Computed values

HSE06 run on Mn3FeSn2F12 (C2) finished: calculated band gap = 3.4 eV
optB86b-vdW run on K2ScRuO6 (Fm-3m), neutral Sc-on-Ru antisite, 40-atom cell finished: near-Fermi-level density of states (DOS, window half-width ≈ 0.4 eV) = 0.532 states/eV per atom